Computed values

G₀W₀@r2SCAN gives LiScGeS4 (space group Pnma) (gap: G0W0, wavelength: 589, thickness: 500) a calculated band gap by G0W0 to which the spectrum is moved of 3.29 eV.